DFT results

trigonal ZrSn₂S₂Se₄ [No. 156]
functional: vdW-DF
hole mass (harmonic mean over directions): 0.706 m_e

tetragonal SrMgPdGe₂ [No. 119]
functional: HSE03
density of states within about 0.2 eV of the Fermi level: 0.294 states/eV per atom
shear modulus (Hill average): 43.68 GPa
Young's modulus (Hill average): 108.3 GPa
elastic constant C11: 119.3 GPa
elastic constant C12: 32.76 GPa
elastic constant C13: 46.31 GPa

orthorhombic NbAuZn₂ [No. 65]
functional: PBEsol+DMFT
largest lasting moment of a d shell in the paramagnet: 0.134 μB
largest instantaneous moment of a d shell: 1.767 μB
mass enhancement of the quasiparticles: 1.097

monoclinic YScGa₂N₄ [No. 12], same cell size and shape as YScIn₂N₄
functional: GGA-PBEsol
remark: without LO-TO splitting
highest zone-center phonon: 556 cm⁻¹

monoclinic Nb₂CuRh [No. 12]
functional: PET-OMat-S (machine-learned potential)
shear modulus (Hill average): 48.44 GPa
Young's modulus (Hill average): 133.9 GPa
highest zone-centre vibration of the computed cell: 261.4 cm⁻¹
energy of mixing from NbRh and NbCu in the P2/m structure: -24.81 meV/atom
Poisson's ratio (Hill average): 0.382
longitudinal speed of sound in a polycrystal: 5.194 km/s

tetragonal ScMnPt₂ [No. 139]
functional: GGA-PBEsol
elastic constant C12: 119.6 GPa
elastic constant C13: 146.3 GPa
elastic constant C33: 266.5 GPa
elastic constant C44: 92.14 GPa
largest spin moment on one atom: 3.817 μB
Poisson's ratio (Hill average): 0.309

CsCl3 [R-3m], on the lattice of CsBr3
functional: r²SCAN
lowest optical phonon at the zone centre (negative if imaginary): 11.59 cm⁻¹
mean electronic relative permittivity: 2.740
long-wavelength refractive index (mean over directions): 1.655
birefringence (extraordinary less ordinary index): 0.509

tetragonal NaAg₄Br₅ [No. 139]
functional: GGA-PBEsol
formation energy: -0.63 eV per atom

Ta3MoAu2 [Amm2]
functional: r²SCAN
volume: 17.2 Å³ per atom

hexagonal La₂PtRhP₂ [No. 187]
functional: GGA-PBEsol
volume: 20.3 Å³ per atom

orthorhombic Y₂Si₃ [No. 43]
functional: GGA-PBEsol
formation energy: -0.72 eV per atom

cubic WRu [No. 221], same cell size and shape as TiRu
functional: r²SCAN
calculated band gap: 0.00 eV
experimental value: unstrained WRu (phase not stated): band gap 0 eV (a metal, no gap)